DFT results

1. low-density amorphous InGaZnO4 (4.75 g/cm³), Zn atom (bonded to 3 O at 1.84 to 1.96 Å), undefected host, quenched structure no. 7: LAK on r2SCAN geometries (remark: such values missed their lab check; a learned potential made the glass) ⁶⁷Zn quadrupole coupling C_Q (eQV_zz/h) 52.6 MHz
2. amorphous oxide of In and Zn in the atomic ratio 1:5, H that isn't a hydroxyl's at interstitial H (charge 0; with a neutral H atom or a hole on O): r2SCAN (remark: a learned potential made the glass; such forms are almost never the stable ones; some sites aren't minima in HSE06; some sites ionize in HSE06) ¹H isotropic hyperfine coupling a_iso averaged over 10 sites 607 MHz, isotropic part of the hydrogen-1 hyperfine tensor (lowest of 10 sites) 258 MHz, maximum isotropic hfc constant for ¹H (10 sites) 908 MHz, 1σ(A_iso) for ¹H over 10 sites 185 MHz
3. Hf2 Pt3 (I4/mmm, tetragonal), relaxed using the r2SCAN functional: PBEsol (remark: the lattice has imaginary phonons at 295 K in one or more functionals) mean Fermi velocity vF 6.10 ×10⁵ m/s
4. zincite (ZnO), N-vacancy pair (N_O–V_O), charge -1, Cs symmetry, local vibrational mode: the highest of 3: r2SCAN fractional contribution of the defect's nitrogen atom to the kinetic energy of the mode 0.83, squared amplitude of the normalised mass-weighted eigenvector on a Zn atom 1.92 Å from the defect N, larger of 2 such values 0.04, fraction of the mode's kinetic energy on a Zn atom 1.92 Å from the defect's N atom (smaller fraction of 2 such atoms) 0.04, inclination to the c axis of the motion of the nitrogen atom in the defect 79 degrees
5. amorphous In-Ga-Zn oxide (In:Ga:Zn = 10:1:1), O atom (neighbours In at 2.11 Å (which has 5 O), In at 2.19 Å (6 O), In at 2.24 Å (5 O), In at 2.33 Å (6 O)), defect-free, quenched sample 1, 1 eV broadening, energy scale calibrated to ZnO's measured peak: r2SCAN with a full core hole (remark: such values missed their lab check; a learned potential made the glass) O K-edge XANES onset energy at σ = 0.25 Mb 531.40 eV, normalized first moment of the O K-edge XAS spectrum over 528–548 eV 538.12 eV, O K-edge XAS peak position (1st of 2 peaks) 533.6 eV, energy of the 2nd of 2 maxima in the oxygen K-edge X-ray absorption spectrum 538.2 eV
6. an adlayer of C2H5 on Mo(110), 1.12 nm² cell: r2SCAN+rVV10//rev-vdW-DF2 average formation energy per adsorbate with respect to CH4 and H2 gases, 0.9 adsorbates/nm² 0.38 eV, average formation energy per adsorbate with respect to CH4 and H2 gases, 1.8 adsorbates/nm² 0.40 eV, average formation energy per adsorbate with respect to CH4 and H2 gases, 2.7 adsorbates/nm² 0.42 eV, average formation energy per adsorbate with respect to CH4 and H2 gases, 3.6 adsorbates/nm² 0.44 eV, average formation energy per adsorbate with respect to CH4 and H2 gases, 4.5 adsorbates/nm² 0.56 eV, average formation energy per adsorbate with respect to CH4 and H2 gases, 5.3 adsorbates/nm² 0.61 eV
7. low quartz (SiO2), O-O pair (O_i–O_i), charge -1, spin 1/2, about C1 symmetry, nucleus: O with 1 O at 1.31 Å and 1 Si at 2.03 Å, part of the defect and with the most spin: HSE06 (remark: the sign means little, as η is near 1) electric quadrupole interaction constant eQV_zz/h of O-17 13.7 MHz, asymmetry parameter η 0.93
8. SiH2(OH)–SiH3 in an aqueous environment, starting structure, before any attack on the bond at the dash: ωB97M-V/SMD//B3LYP-D4 bond order (Wiberg) of the Si–Si linkage to the departing fragment 0.99, intrinsic atomic orbital partial charge on the central silicon atom 0.87 e, intrinsic atomic orbital (IAO) charge of the departing silicon 0.37 e, highest occupied orbital eigenvalue εH -10.130 eV, energy of the lowest unoccupied molecular orbital (which may be diffuse) 0.879 eV
9. FeSi-type CoSi, Si-site Al (Al_Si): RPBE (remark: not checked against measurements) relaxation volume 2.5 Å^3, formation energy sensitivity to equibiaxial tensile strain in the (001) plane, ∂E_form/∂ε -39 meV/%, formation energy change per unit tensile strain under [100] uniaxial stress -14 meV/%
10. bare AlN(10-10), recoil ejection of N from the surface, kick along the outward normal to the N atom, which has 3 N-Al bonds to the surface and is outermost, 0.93 nm² cell at 0 K, one trajectory after a recoil of 11.28 eV: r2SCAN molecular dynamics local moment μ_N (within atomic spheres, t = 51.02 fs) 1.77 μ_B, local moment μ_N (within atomic spheres, t = 61.87 fs) 1.83 μ_B, local moment μ_N (within atomic spheres, t = 75.2 fs) 1.88 μ_B
11. bare Pt(111) surface, reaction Hf(NMe2)4 → C8H23HfN4* + H* (by C-H scission; Hf(NMe2)4 = tetrakis(dimethylamido)hafnium) at a full inhibitor layer of aniline (bound by aniline → aniline*; 1.8 per nm²), in-plane cell area 1.67 nm², pressure of the gas 10 Pa: transition-state theory on rev-vdW-DF2//r2SCAN+rVV10 (remark: not checked against measurements; with estimated vibrations) log10 of the rate constant from the adsorbed state in s⁻¹ at 250 °C 3.7
12. Ta-containing (21-31) twin boundary (TB) in HCP Ru, on Ru sites, solute coverage 1.07 atoms/nm²: r2SCAN smallest distance between an tantalum atom and any ruthenium atom 2.53 Å, Q_Bader of solute Ta 1.42 e, Δδn (normal expansion, relative to clean GB) 0.04 Å
13. loss of one Cl atom from adsorbed SiClN(CH3)2 to the surface, forming SiN(CH3)2* and Cl*, on Si-terminated NbSi2(10-12): optB88-vdW//rev-vdW-DF2 (remark: the same calculation in rev-vdW-DF2 missed its lab check) ETS − EIS, with the adsorbed reactant as initial state 0.69 eV
14. gaseous IrBr, name: iridium monobromide: ωB97M-V//ωB97X-D3(BJ) (remark: a ground state's spin is unsure) Ir 6s AO contribution to the excess-electron MO (optimized anion) 52 %, Br 4p AO contribution to the excess-electron MO (optimized anion) 22 %, Ir 5d AO contribution to the excess-electron MO (optimized anion) 12 %, portion of the geometry-optimised anion's extra-electron orbital falling outside the shells occupied in the free atoms 13 %, root-mean-square (RMS) radius of the orbital occupied by the extra electron in the geometry-optimized anion 2.2 Å
15. Sn(NMe2)4 adsorbed on bare CoSi2(111), ending in a Si-Co-Si trilayer, undissociated, 0.91 molecules/nm²: rev-vdW-DF2 (remark: partly dissociated, with a bond stretched by over 18%; at best metastable, as a reacted form is lower in r2SCAN+rVV10) length of the shortest adsorbate-to-surface Sn-Co bond 2.62 Å
16. non-crystalline In2O3, In atom (bonded to 5 O; to 6 O without the defect; 2.59 Å from the defect) at an O vacancy (charge +2; the missing O was bonded to 4 In; nearest metals In at 2.5 Å, In at 2.6 Å, In at 2.6 Å, In at 2.8 Å and In at 3.3 Å): r2SCAN (remark: such values missed their lab check, which had only other elements; a learned potential made the glass) ¹¹⁵In C_Q 301 MHz, electric field gradient asymmetry parameter 0.80